First-principles data

Task: estimate the DFT (LDA) result for a 2D sheet of copper(III) fluoride (C2/m) (1 layer).
Answer: largest spin moment on one atom 0.000 μB

Task: estimate the DFT (r2SCAN) result for Ir₄CaSi₂ (P4₂/mnm).
Answer: density of states within about 0.4 eV of the Fermi level 0.599 states/eV per atom

Task: estimate the SevenNet-0 (machine-learned potential) result for the (10-10) surface of BaV2CoO8 (P-3) (8.9 Å film).
Answer: surface energy 0.4 J/m²

Task: estimate the DFT (r2SCAN) result for a (112̄0)-oriented ZnGdPO surface (R3̄m) (7.8 Å film).
Answer: ionization energy 4.2 eV

Task: estimate the hybrid DFT (HSE06) result for Fe₂As₂SbP (C2/m).
Answer: calculated band gap 0.9 eV

Q: What does MACE-MPA-0 (machine-learned potential) give for SnAu₂Sb (R3m)?
A: The elastic constant C44 is 15.51 GPa, the Poisson's ratio (Hill average) is 0.433, the longitudinal speed of sound in a polycrystal is 2.717 km/s, the transverse speed of sound in a polycrystal is 0.935 km/s and the elastic Debye temperature is 108.9 K.

Task: estimate the r2SCAN+rVV10 result for a 2D sheet of Ge₂Te₃ (P3̄1m) (1 layer).
Answer: cleavage energy 0.3 J/m²

Task: estimate the DFT (r2SCAN) result for a (101̄0)-oriented Co₃FeY₂ surface (P6₃/mmc) (13.2 Å film).
Answer: density of states within about 0.2 eV of the Fermi level 0.790 states/eV per atom, spin polarisation near the Fermi level -39.25 % and largest spin moment on one atom 2.685 μB